Calculated properties

[PET-OMAD-S (machine-learned potential)] hexagonal ordered Sn0.5Ge0.5 (P63/mmc, #194): total energy with respect to the I-4m2 structure = 40.35 meV/atom